Calculated properties

- an isolated pair of neutral As and Os atoms, lowest electronic state found, relative to the separate atoms: scalar-relativistic ωB97M-V (remark: not checked against measurements; lacks spin-orbit coupling, which matters here) interaction energy (1 Å apart) 192.9 eV, interaction energy (1.1 Å apart) 121.1 eV, interaction energy (1.2 Å apart) 75.62 eV, interaction energy (1.3 Å apart) 46.88 eV, interaction energy (1.4 Å apart) 28.29 eV, interaction energy (1.5 Å apart) 15.86 eV
- B2 Co1 W2 (Immm), (010) single crystal, transport along [100], fully diffuse surface scattering (p = 0): r2SCAN + a Boltzmann size-effect model (remark: not checked against measurements; its bulk resistivity comes from a calculation that missed its lab check) thin-film resistivity at 295 K (5 nm thick) 30.3 μΩ cm, thin-film resistivity at 295 K (10 nm thick) 24.1 μΩ cm, thin-film resistivity at 295 K (20 nm thick) 20.9 μΩ cm
- TiN(111) slab with NH groups filling all the positions that would continue the N sublattice, Mo(CO)6 adsorbed, 0.93 nm² supercell: optB88-vdW//r2SCAN+rVV10 (remark: not checked against measurements) molecular adsorption energy (negative if bound) -0.54 eV
- Co/Si-terminated CoSi2(110) with one Si atom in the outermost plane replaced by Ti: rev-vdW-DF2 height of Ti above the clean surface's top atoms 0.15 Å, displacement of Ti from the lattice site 0.19 Å, distance from Ti to the nearest Co 2.35 Å, distance from Ti to the nearest Si 2.66 Å, Bader charge of Ti 1.19 e, largest displacement of a host atom 0.10 Å
- dried non-crystalline SiO2 with strained, surface-exposed Si and free OH at an areal density of 1.4 nm⁻², surface Si atom (bonded to 3 O, and to F of the adsorbate; 1.2 Å below the adsorbate-free surface's top heavy atom) beside reacted HfF4 (split into F2Hf (on O) and 2 × F (on Si)), adsorbed at an areal density of 0.69/nm²: HSE06 ΔSCF on r2SCAN+rVV10 geometries (remark: its lab check passed, but had no case like this; one small patch, and a learned potential made the glass; the surface is metastable, as it has a lower form; other products may be lower) core-level Si 2p3/2 binding energy (from the vacuum level of the adsorbate-free surface, calibrated to one measured line) 108.78 eV, core-level Si 2p3/2 binding-energy shift (relative to the substrate's own line) -0.07 eV
- OH-terminated amorphous InGaZnO4 (6.9 OH nm⁻²), O atom (in C5H8InO3; bonded to H and In; accepting an H bond from O) of the adsorbed product of the step O-In(acac)2* + H2O → O-In(OH)(acac)* + Hacac (earlier: In(acac)3 binds at O-H and loses acac as Hacac), adsorbed at an areal density of 0.86/nm²: r2SCAN ΔSCF on r2SCAN+rVV10 geometries (remark: not checked against measurements; one small patch, and a learned potential made the glass; the surface is metastable, as it has a lower form; the product may have lower forms) core-level O 1s binding-energy shift (relative to O bonded to 2 H in gaseous H2O) -4.00 eV, initial-state part of the O 1s shift (relative to O bonded to 2 H in gaseous H2O) -1.02 eV, final-state (screening) part of the O 1s shift (relative to O bonded to 2 H in gaseous H2O) -2.98 eV
- free-standing ZrO2 slab (parent phase: polar orthorhombic Pca21, orientation: (001), cation layers: 12), polar axis along c, 2 H2O adsorbed on each surface and 1 H⁺ transferred from the positive to the negative surface per 27 Å² cell: r2SCAN+rVV10 (remark: not checked against measurements; sensitive to the arrangement of H; the k-mesh can miss a band edge) electron affinity (from the bulk band edge, polarization's positive face) 1.85 eV, electron affinity (from the bulk band edge, polarization's negative face) 0.91 eV
- bare α-Al2O3(0001), Cl atom (bonded to Al of the surface) of reacted GeCl4 (split into Cl3Ge (on Al and O) and Cl (on Al)), coverage 0.73 per nm²: r2SCAN on r2SCAN+rVV10 geometries (remark: other products may be lower) Bader charge of Cl (ground state) -0.84 e, Bader charge of Cl (with the core hole, counting its charge) 0.02 e, adsorbate's gain of Bader electrons with the core hole (which overstates the charge transfer) 0.14